Crystal & Symmetry & Functional & Cell volume per atom [Å³/atom] \\
\hline
C14H14Br2O2Se & P-1 & r²SCAN+rVV10 & 11.1 \\
BaPtZn2 & Cmcm & r²SCAN & 23.4 \\
AgCuRhO4 & Imma & r²SCAN+U & 12.0 \\
YRh3Cu2 intermetallic & P6/mmm & r²SCAN & 15.8 \\
SrAs2 (strontium arsenide) & Pnma & r²SCAN+rVV10 & 25.6 \\
Sr2Ni5Ge4 (strontium nickel germanide) & Fmmm & r²SCAN & 17.2 \\
Sr4AgZn2 intermetallic & I4/mmm & r²SCAN & 33.9 \\
Sr2Rh3Sb (strontium rhodium antimonide) & P6_3/mmc & r²SCAN & 20.4 \\
RhZrTe2 (rhodium zirconium telluride) & P2_1/c & r²SCAN+rVV10 & 25.5 \\
CaBi2Cu2O4Te2 & I4/mmm & r²SCAN+rVV10 & 18.8 \\
CsCeCoSe3 (cesium cerium cobalt selenide) & Cmcm & r²SCAN+rVV10 & 30.4 \\
ScTi intermetallic & Amm2 & r²SCAN & 20.9 \\
Rb3Sr2CeO6 & C2/m & r²SCAN & 19.0 \\
SrAg2Te2 & P-3m1 & r²SCAN+rVV10 & 28.8 \\
Y6IrSe3S2 & C2/m & r²SCAN & 23.3 \\
SrRhCu2 intermetallic & R-3m & r²SCAN & 20.0 \\
WNi2Ir intermetallic & I-4m2 & r²SCAN & 12.7 \\
TaPtZn intermetallic & P-62m & r²SCAN & 15.4 \\
Mg2Rh5InB2 (magnesium rhodium indium boride) & P4/mbm & r²SCAN & 13.5 \\
VCu5Zn4 intermetallic & P4/mmm & r²SCAN & 12.6 \\
RhZn2In & I-4m2 & r²SCAN & 15.3 \\
NaAmPO4 & P3m1 & r²SCAN & 13.0 \\
V12PtSn3 intermetallic & Pmmm & r²SCAN & 15.1 \\
K2Pa2S5 & Cmce & r²SCAN+rVV10 & 24.5 \\
Ni4RhPd4 & I4/mmm & r²SCAN & 13.1 \\
KPuTeSe & R3m & r²SCAN+rVV10 & 33.2 \\
Sr2CrPaS6 (strontium chromium protactinium sulfide) & P2_1/c & r²SCAN & 23.4 \\
RaCo2(AsO4)2 & R-3 & r²SCAN+U & 13.6 \\
La7SnCl12 (lanthanum tin chloride) & R-3 & r²SCAN+rVV10 & 29.6 \\
K3SmF6 (potassium samarium fluoride) & P2_1/c & r²SCAN & 19.1 \\
Li8CrS6 & P63cm & r²SCAN & 17.8 \\
ordered Ba0.75Ca0.25Ga & C2/m & r²SCAN & 36.7 \\